First-principles data

## trigonal In₃PSb₂ (112̄0) (space group P3m1, trigonal), film 4.5 angstroms in thickness
PET-OMAD-S (machine-learned potential) results
surface formation energy: 0.38 J/m^2

## orthorhombic ordered Si₁.₅Ge₀.₅C (100) (space group Imm2, orthorhombic), film 7.8 angstroms in thickness
GGA-PBEsol results
surface formation energy: 1.64 J/m^2

## TaNb2C3 (space group I4/mmm), (001) surface, 20.0 Å film
LDA results
remark: doubtful: it includes the strain energy of another functional's geometry
surface formation energy: 1.81 J/m^2

## monoclinic CrCoSi₂ (001) (space group P2₁, monoclinic), film 13.6 angstroms in thickness
GGA-PBEsol results
surface formation energy: 2.50 J/m^2

## rhombohedral AlBi₂TiO₆ (112̄0) (space group R3̄, rhombohedral), film 5.5 angstroms in thickness
GGA-PBEsol results
surface formation energy: 0.59 J/m^2

## zinc telluride (110), film 4.3 angstroms in thickness
GGA-PBEsol results
surface formation energy: 0.28 J/m^2
experiment: surface energy 0.56 J/m² ((110) face, fracture energy, fracture experiments)

## alpha-quartz germania (0001), film 5.8 angstroms in thickness
GGA-PBE results
surface formation energy: 1.53 J/m^2

## rock-salt ZrN (space group Fm-3m), (001) surface, 4.6 Å film
PET-MAD-S 1.6 (machine-learned potential) results
surface formation energy: 1.63 J/m^2

## HfN (space group P63/mmc), (10-10) surface, 8.2 Å film
GGA-PBE results
surface formation energy: 2.07 J/m^2

## cubic niobium monocarbide (001), film 6.7 angstroms in thickness
GGA-PBEsol results
surface formation energy: 1.70 J/m^2
experiment: NbC (Fm-3m): mean surface energy 2.35 J/m²

## IrMoO5 (space group Amm2), (010) surface, 7.9 Å film
r²SCAN results
remark: doubtful: it includes the strain energy of another functional's geometry
surface formation energy: 0.79 J/m^2

## NiAl (space group R-3m), (11-20) surface, 8.2 Å film
LDA results
remark: doubtful: it includes the strain energy of another functional's geometry
surface formation energy: 2.04 J/m^2